Calculated properties

According to hybrid DFT (HSE06), interstitial hydrogen near the interface of a HfO2/SiO2 stack on Si0.75Ge0.25(001) strained to the Si lattice (0.4 Å from interface 4 on the Si0.75Ge0.25 side, bottom Si0.75Ge0.25(001) surface in contact with SiO2, bound to 2 Si in the +1 charge state and 1 Si in the -1 state) (remark: one site in one model; a metastable level; this method missed its lab check) has an ε(0/-1) − E_VBM, Si0.75Ge0.25 of 0.15 eV, an Ec − E(0/-1), Si0.75Ge0.25 of 0.76 eV, an ε(0/-1) − E_VBM, a-HfO2 of 3.66 eV, an Ec − E(0/-1), amorphous HfO2 of 1.90 eV, an ε(0/-1) − E_VBM, a-SiO2 of 4.23 eV and an Ec − E(0/-1), amorphous SiO2 of 3.25 eV.